Relaxed structures from a DFT study of Pd on Ga's site in GaAl7N8 (Cm)

They can include metastable forms and reference structures, such as a clean host or a free molecule. Learned potentials proposed many of the starting structures, and made any amorphous part.

A periodic cell (Al28Ga3N32Pd, charge -1, atomic moments summing to 1.7 μB), relaxed in r2SCAN with forces of up to 0.15 eV/Å left:
64
Lattice="-5.0094 -6.2314 -5.3961 5.0094 -6.2314 5.3961 -5.0098 -6.2314 5.3975" pbc="T T T"
Al -5.009 -7.794 -2.67
Al -7.52 -9.354 -1.803
N -4.375 -9.362 -1.823
Al -2.485 -9.353 -1.796
N -4.413 -6.229 -1.789
Al -2.512 -6.229 -1.799
Al -2.487 -3.108 -1.796
Al -4.987 -12.46 0.003
Ga -5.016 -9.365 -0.01
N -1.895 -9.353 0.006
N -6.962 -9.346 -0.006
Al -4.991 -6.232 0.008
N -1.958 -6.229 0.002
Ga -0.005 -6.229 -0.002
N -1.896 -3.106 0.005
Al -7.506 -10.901 0.922
N -4.412 -10.929 0.939
Al -2.508 -10.901 0.915
N -4.391 -7.788 0.876
Al -2.502 -7.797 0.902
N 0.622 -7.801 0.913
Al -2.502 -4.662 0.902
N 0.622 -4.656 0.912
N 0.669 -10.734 1.043
N 0.666 -1.718 1.034
N -6.894 -14.015 2.722
Al -5.002 -14.02 2.717
N -1.902 -14.025 2.713
N -6.891 -10.908 2.723
Al -5.001 -10.906 2.715
N -1.901 -10.898 2.715
Al 0.001 -10.893 2.729
Al -5.003 -7.795 2.659
N -1.876 -7.81 2.688
Al 0.014 -7.795 2.692
N -1.876 -4.651 2.687
Al 0.015 -4.665 2.691
N -4.302 -6.235 3.275
N -4.414 -15.585 3.597
N -4.377 -12.463 3.565
Al -2.484 -12.462 3.599
N -4.415 -9.34 3.594
Al -2.512 -9.339 3.594
N 0.633 -9.327 3.581
Al -2.474 -6.23 3.557
N 0.578 -6.23 3.579
Al 2.492 -6.23 3.585
Pd -4.987 -6.22 5.321
Al -4.998 -15.579 5.408
N -1.892 -12.462 5.4
Al -4.999 -9.341 5.404
N -1.954 -9.345 5.392
Ga -0.007 -9.327 5.392
N -1.907 -6.23 5.392
N 2.877 -6.229 5.395
Al -2.5 -14.019 6.296
Al -2.499 -10.905 6.296
N 0.618 -10.908 6.273
Al -2.498 -7.789 6.317
N 0.596 -7.76 6.338
Al 2.5 -7.788 6.31
N -1.898 -14.018 8.087
N -1.897 -10.905 8.087
Al 0.009 -10.901 8.057

A periodic cell (Al28Ga3N32Pd, charge +1, atomic moments summing to 1.6 μB), relaxed in r2SCAN with forces of up to 0.13 eV/Å left:
64
Lattice="-5.0094 -6.2314 -5.3961 5.0094 -6.2314 5.3961 -5.0098 -6.2314 5.3975" pbc="T T T"
Al -5.024 -7.801 -2.644
N -4.379 -9.358 -1.828
Al -2.489 -9.344 -1.803
N -4.414 -6.229 -1.806
Al -2.507 -6.23 -1.805
Al -2.489 -3.115 -1.803
N -6.973 -12.461 0.002
Ga -5.006 -9.354 -0.005
N -6.959 -9.344 -0.003
N -1.902 -9.339 -0.002
Al -4.999 -6.23 0.001
N -1.955 -6.23 -0.006
Ga -0.007 -6.23 -0.006
N -1.902 -3.12 -0.003
Al -7.487 -10.879 0.921
N -4.386 -10.946 0.917
Al -2.494 -10.864 0.927
N -4.391 -7.766 0.902
Al -2.501 -7.785 0.899
N 0.621 -7.802 0.921
Al -2.501 -4.675 0.899
N 0.621 -4.657 0.921
N 0.624 -10.745 0.99
N 0.624 -1.715 0.991
N -6.898 -14.015 2.703
Al -4.996 -14.008 2.702
N -1.901 -14.025 2.711
N -6.898 -10.907 2.703
Al -4.995 -10.915 2.702
N -1.901 -10.898 2.711
Al -5.022 -7.826 2.662
N -1.89 -7.794 2.695
Al 0.013 -7.79 2.697
N -1.89 -4.665 2.695
Al 0.012 -4.669 2.697
Al -0.014 -10.889 2.752
N -4.37 -6.23 3.411
Al 2.504 -6.23 3.547
N -4.415 -15.574 3.59
Al -2.511 -15.583 3.594
N -4.382 -12.461 3.561
Al -2.492 -12.461 3.603
N -4.415 -9.349 3.59
Al -2.511 -9.34 3.594
N 0.631 -9.332 3.568
Al -2.461 -6.23 3.561
N 0.6 -6.229 3.606
Al -5.02 -15.525 5.377
N -1.893 -12.461 5.397
Al -5.02 -9.398 5.377
N -1.95 -9.346 5.393
Ga 0.004 -9.337 5.391
Pd -4.937 -6.23 5.395
Al -0.011 -6.23 5.396
N 3.062 -6.23 5.396
Al -2.499 -14.011 6.292
Al -2.499 -10.911 6.292
N 0.618 -10.925 6.298
Al -2.478 -7.812 6.317
Al 2.515 -7.827 6.323
N 0.623 -7.745 6.313
N -1.899 -14.022 8.09
N -1.9 -10.9 8.09
Al -0.013 -10.865 8.058

A periodic cell (Al28Ga3N32Pd, charge +3), relaxed in r2SCAN with forces of up to 0.15 eV/Å left:
64
Lattice="-5.0094 -6.2314 -5.3961 5.0094 -6.2314 5.3961 -5.0098 -6.2314 5.3975" pbc="T T T"
Al -5.032 -7.787 -2.611
Al -7.511 -9.349 -1.798
N -4.373 -9.348 -1.839
Al -2.483 -9.341 -1.803
N -4.404 -6.23 -1.797
Al -2.495 -6.231 -1.797
Al -2.483 -3.12 -1.803
Pd -9.946 -12.462 0.017
N -6.918 -12.462 0.008
N -1.917 -12.462 0.004
N -6.95 -9.344 0.001
Ga -4.994 -9.344 -0.003
N -1.899 -9.337 0.001
Al -5.002 -6.231 0.012
N -1.941 -6.231 -0.001
N -1.899 -3.124 0.001
Al -7.41 -10.893 0.915
N -4.377 -10.94 0.914
Al -2.502 -10.836 0.943
N 0.634 -10.832 0.933
N -4.382 -7.75 0.929
Al -2.491 -7.776 0.908
N 0.63 -7.821 0.932
Al -2.491 -4.685 0.908
N 0.63 -4.64 0.931
N 0.634 -1.63 0.933
N -6.896 -14.016 2.703
Al -4.988 -14.002 2.703
N -1.892 -14.024 2.709
N -6.896 -10.908 2.703
Al -4.988 -10.922 2.703
N -1.891 -10.9 2.709
Al -5.032 -7.863 2.669
N -1.89 -7.792 2.705
Al 0.014 -7.794 2.706
N -1.89 -4.668 2.704
Al 0.014 -4.667 2.706
Al -0.022 -10.905 2.785
N -4.367 -6.231 3.547
Al 2.497 -6.23 3.522
N -4.406 -15.568 3.593
N -4.376 -12.462 3.565
Al -2.489 -12.462 3.609
N -4.405 -9.356 3.593
Al -2.502 -9.344 3.598
N 0.637 -9.345 3.557
Al -2.389 -6.23 3.589
N 0.61 -6.23 3.603
Al -5.034 -15.499 5.349
Al -5.034 -9.425 5.348
Ga -5.014 -12.462 5.389
N -1.892 -12.462 5.402
N -1.941 -9.348 5.397
Ga 0.015 -9.349 5.394
Al 0.02 -6.231 5.395
Al -2.485 -14.012 6.296
Al -2.485 -10.912 6.296
N 0.627 -10.943 6.325
Al 2.507 -7.856 6.34
Al -2.4 -7.8 6.311
N 0.632 -7.752 6.31
N -1.891 -14.022 8.099
N -1.891 -10.902 8.1
Al -0.022 -10.83 8.065

A periodic cell (Al28Ga3N32Pd, charge -3), relaxed in r2SCAN with forces of up to 0.15 eV/Å left:
64
Lattice="-5.0094 -6.2314 -5.3961 5.0094 -6.2314 5.3961 -5.0098 -6.2314 5.3975" pbc="T T T"
Al -4.995 -7.773 -2.724
N -4.383 -9.354 -1.811
Al -2.496 -9.344 -1.789
N -4.413 -6.232 -1.764
Al -2.515 -6.23 -1.783
Al -2.494 -3.118 -1.788
N -6.805 -12.463 0.017
Al -4.786 -12.465 0.012
Al 0.007 -9.421 0.021
N -6.941 -9.338 -0.004
Ga -5.009 -9.343 0.013
N -1.916 -9.328 0.017
Al -5.002 -6.232 0.029
N -1.964 -6.23 0.023
Ga -0.009 -6.234 0.01
N -1.909 -3.129 0.019
Al 0.013 -3.055 0.023
Pd -0.393 -12.387 0.075
Al -7.462 -10.922 0.919
Al -2.477 -10.919 0.909
N -4.404 -7.763 0.925
Al -2.518 -7.792 0.929
N 0.606 -7.817 0.899
Al -2.519 -4.67 0.929
N 0.606 -4.651 0.9
N -4.417 -10.87 0.986
N 0.737 -1.744 1.033
N 0.769 -10.697 1.053
N -6.888 -14.008 2.747
Al -5.007 -14.035 2.739
N -1.902 -14.032 2.73
Al -4.996 -10.893 2.737
N -1.904 -10.892 2.736
Al 0.013 -10.922 2.675
Al -4.996 -7.754 2.747
N -1.88 -7.816 2.702
Al 0.003 -7.812 2.683
Al 0.002 -4.653 2.683
N -1.881 -4.645 2.702
N -6.876 -10.916 2.752
N -4.261 -6.234 3.387
N 0.545 -6.231 3.503
N -4.41 -15.585 3.616
Al -2.512 -15.585 3.61
N -4.373 -12.465 3.574
Al -2.479 -12.463 3.603
N -4.412 -9.339 3.616
Al -2.514 -9.339 3.609
N 0.627 -9.34 3.591
Al -2.457 -6.231 3.624
Al 2.473 -6.234 3.566
N -1.905 -12.464 5.414
N -1.943 -9.353 5.394
Ga -0.01 -9.354 5.411
N 2.449 -6.252 5.369
Al -2.516 -14.037 6.299
Al -2.516 -10.892 6.299
N 0.603 -10.932 6.324
Al -2.475 -7.767 6.311
Al 2.503 -7.797 6.315
N 0.577 -7.831 6.386
N -1.905 -14.028 8.085
N -1.91 -10.898 8.085
Al 0.01 -10.942 8.152

A periodic cell (Al28Ga3N32Pd, charge -2, atomic moments summing to 0.8 μB), relaxed in r2SCAN with forces of up to 0.17 eV/Å left:
64
Lattice="-5.0094 -6.2314 -5.3961 5.0094 -6.2314 5.3961 -5.0098 -6.2314 5.3975" pbc="T T T"
Al -5 -7.778 -2.704
N -4.379 -9.355 -1.815
Al -2.488 -9.351 -1.787
N -4.415 -6.231 -1.77
Al -2.515 -6.231 -1.783
Al -2.488 -3.111 -1.786
N -6.833 -12.462 0.012
Al -4.871 -12.463 0.007
N -1.898 -9.355 0.022
N -6.954 -9.338 0.001
Ga -5.018 -9.343 0.005
Al -4.996 -6.231 0.024
N -1.959 -6.231 0.021
Ga -0.006 -6.231 0.009
N -1.899 -3.108 0.022
Pd -0.292 -12.458 0.147
Al -7.467 -10.921 0.918
Al -2.533 -10.903 0.93
N -4.397 -7.771 0.91
Al -2.509 -7.798 0.923
N 0.615 -7.812 0.913
Al -2.509 -4.665 0.924
N 0.614 -4.649 0.913
N -4.437 -10.887 0.973
N 0.734 -10.748 1.027
N 0.73 -1.71 1.025
N -6.89 -14.012 2.746
Al -5.008 -14.031 2.737
N -1.906 -14.031 2.728
N -6.888 -10.912 2.746
Al -5.007 -10.894 2.737
N -1.905 -10.893 2.728
Al 0.009 -10.916 2.692
Al -4.99 -7.759 2.719
N -1.885 -7.813 2.702
Al -0.002 -7.806 2.691
Al -0.003 -4.656 2.691
N -1.885 -4.649 2.702
N -4.29 -6.231 3.386
N 0.545 -6.231 3.529
N -4.415 -15.588 3.614
Al -2.515 -15.587 3.609
N -4.376 -12.462 3.573
Al -2.482 -12.462 3.606
N -4.415 -9.336 3.613
Al -2.515 -9.337 3.608
N 0.63 -9.338 3.582
Al -2.479 -6.231 3.613
Al 2.457 -6.232 3.564
Al -4.988 -15.616 5.419
N -1.9 -12.462 5.412
N -1.946 -9.354 5.397
Ga -0.009 -9.35 5.401
Al -4.989 -9.309 5.419
N 2.571 -6.233 5.373
Al -2.505 -14.027 6.305
Al -2.505 -10.897 6.306
N 0.612 -10.923 6.306
Al -2.461 -7.771 6.314
Al 2.475 -7.792 6.327
N 0.571 -7.807 6.37
N -1.899 -14.021 8.094
N -1.9 -10.905 8.094
Al 0.019 -10.934 8.115

A periodic cell (Al28Ga3N32Pd, atomic moments summing to 2.4 μB), relaxed in r2SCAN with forces of up to 0.14 eV/Å left:
64
Lattice="-5.0094 -6.2314 -5.3961 5.0094 -6.2314 5.3961 -5.0098 -6.2314 5.3975" pbc="T T T"
Al -5.008 -7.802 -2.67
N -4.375 -9.36 -1.828
Al -2.485 -9.349 -1.801
N -4.414 -6.23 -1.805
Al -2.509 -6.23 -1.805
Al -2.484 -3.11 -1.801
N -6.912 -12.461 0.002
Al -4.991 -12.461 0.003
N -6.956 -9.338 -0.007
Ga -5.011 -9.348 -0.005
N -1.898 -9.347 0.002
Al -4.996 -6.23 -0.001
N -1.953 -6.23 -0.004
N -1.898 -3.113 0.002
Al -7.48 -10.895 0.912
N -4.412 -10.926 0.93
Al -2.522 -10.883 0.915
N -4.389 -7.763 0.902
Al -2.498 -7.79 0.901
N 0.622 -7.802 0.918
Al -2.498 -4.67 0.9
N 0.622 -4.658 0.918
N 0.667 -10.749 0.991
N 0.667 -1.711 0.991
N -6.897 -14.016 2.713
Al -5.003 -14.014 2.708
N -1.896 -14.025 2.701
N -6.897 -10.906 2.713
Al -5.003 -10.908 2.708
N -1.896 -10.897 2.701
Al 0.001 -10.89 2.726
Al -5.007 -7.804 2.676
N -1.886 -7.801 2.692
Al 0.008 -7.792 2.694
N -1.886 -4.658 2.692
Al 0.008 -4.667 2.694
N -4.327 -6.229 3.412
N -4.413 -15.576 3.593
Al -2.508 -15.58 3.591
N -4.376 -12.461 3.559
Al -2.483 -12.461 3.593
N -4.413 -9.346 3.593
Al -2.508 -9.342 3.591
N 0.634 -9.332 3.568
Al -2.452 -6.23 3.579
N 0.576 -6.23 3.585
Al 2.477 -6.23 3.569
Al -5.005 -15.55 5.39
Ga -5.012 -12.462 5.39
N -1.893 -12.461 5.394
Al -5.005 -9.373 5.39
N -1.947 -9.352 5.389
Ga -0.002 -9.343 5.391
N 2.89 -6.23 5.394
Pd 5 -6.23 5.387
Al -2.497 -14.013 6.295
Al -2.497 -10.909 6.295
N 0.621 -10.928 6.298
Al -2.47 -7.795 6.308
N 0.597 -7.766 6.326
Al 2.488 -7.809 6.311
N -1.895 -14.014 8.093
N -1.895 -10.908 8.093
Al 0.002 -10.886 8.071

A periodic cell (Al28Ga3N32Pd, charge +2, atomic moments summing to 0.8 μB), relaxed in r2SCAN with forces of up to 0.16 eV/Å left:
64
Lattice="-5.0094 -6.2314 -5.3961 5.0094 -6.2314 5.3961 -5.0098 -6.2314 5.3975" pbc="T T T"
Al -5.038 -7.786 -2.617
N -4.381 -9.35 -1.838
Al -2.49 -9.342 -1.805
N -4.413 -6.23 -1.791
Al -2.506 -6.229 -1.798
Al -2.49 -3.117 -1.805
N -6.966 -9.351 -0.001
Ga -5.007 -9.354 -0.008
N -1.904 -9.345 -0.002
Al -5.004 -6.23 0.007
N -1.952 -6.23 -0.002
Ga -0.011 -6.23 -0.007
N -1.904 -3.114 -0.002
Al -7.454 -10.893 0.923
N -4.387 -10.945 0.916
Al -2.5 -10.858 0.935
N -4.391 -7.765 0.903
Al -2.499 -7.785 0.899
N 0.62 -7.821 0.925
Al -2.499 -4.675 0.898
N 0.62 -4.639 0.925
N 0.618 -10.829 0.985
N 0.618 -1.631 0.985
Al -5.034 -7.844 2.647
N -6.899 -14.014 2.705
Al -4.995 -14.005 2.706
N -1.906 -14.023 2.714
N -6.899 -10.908 2.705
Al -4.995 -10.917 2.706
N -1.906 -10.899 2.714
N -1.891 -7.795 2.694
Al 0.01 -7.793 2.701
N -1.891 -4.665 2.694
Al 0.01 -4.667 2.701
Al -0.028 -10.905 2.779
N -4.375 -6.23 3.422
Al 2.503 -6.23 3.533
N -4.417 -15.58 3.592
Al -2.513 -15.586 3.594
N -4.384 -12.461 3.566
Al -2.499 -12.461 3.609
N -4.417 -9.343 3.592
Al -2.513 -9.336 3.594
N 0.628 -9.341 3.558
Al -2.434 -6.23 3.557
N 0.605 -6.23 3.602
Al -5.032 -15.527 5.364
N -1.899 -12.461 5.401
Al -5.033 -9.396 5.364
N -1.957 -9.34 5.396
Ga 0.002 -9.337 5.388
Pd -4.911 -6.23 5.364
N -1.948 -6.23 5.39
Al -0.001 -6.23 5.392
N 3.089 -6.229 5.389
Al -2.498 -14.015 6.292
Al -2.498 -10.907 6.292
N 0.618 -10.926 6.299
Al -2.444 -7.797 6.319
Al 2.509 -7.833 6.331
N 0.623 -7.746 6.312
Al -0.025 -10.847 8.043
N -1.901 -14.024 8.089
N -1.902 -10.898 8.089

A periodic cell (Al28Ga3N32Pd, charge -2, atomic moments summing to 0.9 μB), relaxed in r2SCAN with forces of up to 0.16 eV/Å left:
64
Lattice="-5.0094 -6.2314 -5.3961 5.0094 -6.2314 5.3961 -5.0098 -6.2314 5.3975" pbc="T T T"
Al -5.004 -7.822 -2.656
Al -7.516 -9.371 -1.805
N -4.37 -9.387 -1.801
Al -2.484 -9.371 -1.792
N -4.415 -6.248 -1.783
Al -2.516 -6.25 -1.8
Al -2.489 -3.134 -1.804
N -6.955 -9.367 -0.013
Ga -5.015 -9.382 0.008
N -1.895 -9.37 0.006
N -1.963 -6.254 0.004
Al -4.992 -6.249 0.017
N -1.907 -3.143 0
Al -7.535 -10.929 0.906
N -4.405 -10.948 0.942
Al -2.494 -10.932 0.905
N -4.402 -7.804 0.9
Al -2.511 -7.82 0.908
N 0.618 -7.816 0.891
Al -2.508 -4.686 0.903
N 0.618 -4.672 0.892
N 0.679 -10.754 1.009
N 0.677 -1.779 1.084
N -6.888 -14.033 2.729
Al -5 -14.036 2.71
N -1.898 -14.046 2.714
N -6.891 -10.934 2.717
Al -5.002 -10.924 2.708
N -1.889 -10.921 2.705
Al 0.021 -10.919 2.681
Al -5.003 -7.786 2.727
N -1.864 -7.83 2.686
Al 0.024 -7.817 2.674
N -1.853 -4.655 2.68
Al 0.032 -4.676 2.678
N -4.232 -6.202 3.207
N -4.409 -15.589 3.59
N -4.374 -12.48 3.556
Al -2.478 -12.478 3.59
N -4.397 -9.378 3.585
Al -2.501 -9.366 3.586
N 0.633 -9.348 3.567
Al 2.51 -6.257 3.594
Al -2.44 -6.236 3.559
N 0.58 -6.25 3.56
Pd -5.06 -6.468 5.147
Al -4.987 -15.627 5.409
Ga -5.016 -12.476 5.388
N -1.894 -12.479 5.395
N -1.951 -9.361 5.385
Al -5.003 -9.32 5.395
Ga -0.007 -9.345 5.374
N -1.88 -6.254 5.391
Al 0.053 -6.251 5.393
N 2.813 -6.265 5.406
Al -2.504 -14.043 6.286
Al -2.506 -10.919 6.288
N 0.611 -10.916 6.265
Al -2.508 -7.805 6.318
N 0.594 -7.793 6.336
Al 2.504 -7.817 6.305
N -1.909 -14.046 8.072
N -1.897 -10.92 8.081
Al 0.013 -10.9 8.059

A periodic cell (Al28Ga3N32Pd, charge -2, atomic moments summing to 0.9 μB), relaxed in r2SCAN with forces of up to 0.12 eV/Å left:
64
Lattice="-5.0094 -6.2314 -5.3961 5.0094 -6.2314 5.3961 -5.0098 -6.2314 5.3975" pbc="T T T"
Al -4.994 -7.798 -2.688
N -4.376 -9.367 -1.808
Al -2.49 -9.351 -1.797
Al -7.515 -9.349 -1.804
N -4.412 -6.23 -1.782
Al -2.513 -6.23 -1.798
Al -2.489 -3.109 -1.795
Ga -5.016 -9.362 -0.001
N -6.955 -9.345 -0.01
N -1.902 -9.344 0.005
Al -4.993 -6.23 0.018
N -1.964 -6.23 0.007
Ga -0.008 -6.231 -0.005
N -1.9 -3.114 0.007
Al -7.517 -10.9 0.922
N -4.414 -10.924 0.946
Al -2.504 -10.902 0.905
N -4.398 -7.786 0.889
Al -2.509 -7.798 0.907
N 0.615 -7.797 0.898
Al -2.51 -4.662 0.908
N 0.615 -4.664 0.899
N 0.698 -10.681 1.067
N 0.697 -1.772 1.056
N -6.886 -14.012 2.729
Al -4.999 -14.02 2.716
N -1.894 -14.024 2.708
N -6.885 -10.91 2.73
Al -4.998 -10.904 2.716
N -1.895 -10.898 2.709
Al 0.014 -10.891 2.716
Al -5.003 -7.787 2.695
N -1.868 -7.815 2.686
Al 0.02 -7.802 2.682
Al 0.019 -4.659 2.682
N -1.869 -4.647 2.687
N -4.265 -6.237 3.247
N -4.405 -15.573 3.594
N -4.372 -12.462 3.561
Al -2.477 -12.462 3.592
N -4.406 -9.35 3.595
Al -2.506 -9.342 3.592
N 0.634 -9.324 3.592
Al -2.463 -6.232 3.566
N 0.569 -6.23 3.563
Al 2.493 -6.229 3.588
Al -4.995 -15.611 5.407
N -1.895 -12.462 5.397
Al -4.993 -9.315 5.409
N -1.946 -9.347 5.385
Ga -0.006 -9.331 5.399
N -1.89 -6.229 5.395
Al 0.043 -6.23 5.396
N 2.799 -6.228 5.39
Al -2.508 -14.024 6.291
Al -2.507 -10.899 6.29
N 0.61 -10.908 6.29
Al -2.51 -7.791 6.317
N 0.596 -7.767 6.342
Al 2.507 -7.786 6.301
N -1.906 -14.021 8.082
N -1.906 -10.902 8.08
Al 0.006 -10.912 8.1
Pd -0.066 -12.435 10.656

A periodic cell (Al28Ga3N32Pd, charge -3), relaxed in r2SCAN with forces of up to 0.15 eV/Å left:
64
Lattice="-5.0094 -6.2314 -5.3961 5.0094 -6.2314 5.3961 -5.0098 -6.2314 5.3975" pbc="T T T"
Al -5.008 -7.773 -2.726
N -4.389 -9.356 -1.802
Al -2.499 -9.346 -1.794
N -4.413 -6.235 -1.769
Al -2.513 -6.239 -1.788
Al -2.499 -3.123 -1.794
N -6.813 -12.466 0.012
Al -4.814 -12.457 0.006
N -2.503 -12.403 -0.037
Al 0.013 -9.397 0.021
N -6.964 -9.349 -0.002
Ga -5.031 -9.339 0.014
N -1.908 -9.338 0.014
Al -5.004 -6.235 0.025
N -1.966 -6.242 0.017
Ga -0.01 -6.227 0.004
N -1.93 -3.154 0.011
Al -0.006 -3.029 0.013
Al -7.513 -10.933 0.907
Al -2.535 -10.879 0.923
N -4.41 -7.767 0.928
Al -2.521 -7.797 0.927
N 0.607 -7.809 0.895
Al -2.519 -4.682 0.924
N 0.602 -4.647 0.893
N -4.445 -10.869 0.984
N 0.701 -10.739 1.011
N 0.816 -1.816 1.084
Al -4.985 -14.033 2.725
N -1.915 -14.042 2.74
N -6.898 -10.922 2.735
Al -5.016 -10.895 2.737
N -1.902 -10.899 2.718
Al 0.012 -10.925 2.666
N -1.883 -7.817 2.701
Al 0 -7.812 2.676
N -1.885 -4.651 2.701
Al -0.001 -4.651 2.677
N -6.864 -14.014 2.75
Al -5.006 -7.753 2.763
N -4.272 -6.22 3.38
N 0.54 -6.234 3.507
N -4.419 -15.591 3.61
Al -2.521 -15.592 3.607
N -4.374 -12.462 3.568
Al -2.481 -12.466 3.597
N -4.408 -9.348 3.609
Al -2.51 -9.346 3.604
N 0.626 -9.344 3.572
Al -2.469 -6.234 3.619
Al 2.464 -6.227 3.562
N -1.906 -12.464 5.407
N -1.913 -9.366 5.378
Ga 0.017 -9.352 5.4
Pd 4.656 -6.489 5.492
Al -2.515 -14.034 6.295
Al -2.518 -10.888 6.291
N 0.606 -10.934 6.314
Al -2.423 -7.788 6.312
Al 2.566 -7.76 6.287
N 0.611 -7.813 6.364
N -1.917 -14.027 8.083
N -1.908 -10.899 8.081
Al 0.01 -10.938 8.124

A periodic cell (Al56Ga7N64Pd, charge -1, atomic moments summing to 1.7 μB), relaxed in r2SCAN:
128
Lattice="-10.0192 -6.2314 0.0014 10.0192 -6.2314 -0.0014 -0.0004 -6.2314 10.7936" pbc="T T T"
N -1.906 -9.345 0.004
Al 0.006 -9.349 0.013
N 3.116 -6.23 -0.001
Al 5.038 -6.23 0.002
N -1.906 -3.115 0.002
Al 0.006 -3.104 0.002
Al -2.508 -10.902 0.915
Al 2.501 -10.9 0.919
Al -7.513 -7.789 0.914
N -4.394 -7.751 0.922
Al -2.5 -7.793 0.904
N 0.614 -7.802 0.918
Al 2.508 -7.787 0.901
N 5.606 -7.771 0.933
Al 7.511 -7.789 0.91
N -4.394 -4.709 0.922
Al -2.5 -4.667 0.903
Al 2.508 -4.673 0.9
N 5.606 -4.689 0.933
N 0.614 -4.65 0.915
N 0.662 -10.732 1.042
N 0.662 -1.707 1.016
Al -0.006 -14.011 2.708
N -1.912 -10.901 2.714
Al -0.009 -10.903 2.721
N 3.133 -10.913 2.713
N -6.889 -7.779 2.71
Al -5 -7.783 2.704
N -1.898 -7.796 2.699
Al 0.007 -7.798 2.699
N 3.1 -7.789 2.704
Al 5.001 -7.791 2.703
N 8.11 -7.79 2.709
Al -4.999 -4.677 2.704
N -1.898 -4.665 2.698
Al 0.007 -4.662 2.696
N 3.1 -4.673 2.703
Al 5.001 -4.671 2.703
Al -2.499 -12.462 3.598
N 0.594 -12.461 3.616
Al 2.497 -12.462 3.593
Al 2.511 -9.356 3.598
Al -7.507 -9.337 3.597
N -4.419 -9.345 3.599
Al -2.516 -9.349 3.595
N 0.619 -9.343 3.582
N 5.603 -9.347 3.597
Al 7.506 -9.343 3.591
N -4.367 -6.231 3.562
Al -2.473 -6.23 3.597
N 0.588 -6.229 3.59
Al 2.489 -6.231 3.594
N 5.621 -6.231 3.563
N 0.619 -3.112 3.571
N -1.903 -12.464 5.402
Al 0.005 -12.464 5.404
N 3.057 -12.464 5.396
N -1.967 -9.352 5.395
Ga -0.011 -9.357 5.391
N 3.111 -9.354 5.398
N -6.91 -9.342 5.398
Al -5.007 -9.347 5.397
Al 5.014 -9.347 5.395
N 8.056 -9.344 5.393
Ga 10.011 -9.338 5.385
Ga -5.01 -6.231 5.393
N -1.902 -6.232 5.4
Al 0.01 -6.233 5.398
N 3.044 -6.232 5.398
Ga 4.998 -6.232 5.399
Al -2.501 -14.018 6.303
N 0.611 -13.986 6.325
Al 2.505 -14.023 6.304
Al -7.52 -10.896 6.304
N -4.394 -10.873 6.318
Al -2.503 -10.91 6.303
N 0.611 -10.942 6.324
Al 2.505 -10.904 6.303
N 5.624 -10.871 6.316
Al 7.519 -10.907 6.3
N -4.398 -7.822 6.316
Al -2.503 -7.788 6.301
N 0.61 -7.785 6.28
Al 2.498 -7.8 6.304
N 5.628 -7.821 6.316
N 0.61 -4.68 6.28
N -1.896 -14.017 8.098
Al 0.007 -14.025 8.103
N 3.108 -14.029 8.096
N -6.886 -10.888 8.089
Al -5.001 -10.899 8.097
N -1.896 -10.912 8.098
Al 0.007 -10.907 8.101
N 3.11 -10.901 8.095
Al 5.01 -10.903 8.094
N 8.117 -10.908 8.087
Al -5.011 -7.793 8.096
N -1.906 -7.792 8.087
Al -0.001 -7.793 8.063
N 3.137 -7.811 8.087
Al 5.022 -7.798 8.095
Al 0.003 -4.681 8.066
N 0.703 -6.244 8.69
Al -2.479 -15.587 8.996
N 0.59 -15.584 8.992
Al 2.495 -15.586 8.99
Al -7.497 -12.467 8.958
N -4.416 -12.464 8.993
Al -2.514 -12.464 8.991
N 0.627 -12.465 8.956
Al 2.527 -12.464 8.993
N 5.584 -12.464 8.976
Al 7.502 -12.466 8.983
N 5.645 -9.351 8.955
N -4.377 -9.345 8.956
Al -2.482 -9.343 8.994
N 0.593 -9.349 8.986
Al 2.496 -9.344 8.988
Pd 0.02 -6.213 10.729
N 3.059 -15.577 10.786
N -6.923 -12.459 10.787
Al -5.015 -12.461 10.793
N -1.96 -12.462 10.79
Ga -0.004 -12.459 10.791
N 7.891 -12.46 10.791
Ga -5.015 -9.348 10.791
N 3.061 -9.346 10.784
Ga 5.006 -9.344 10.789
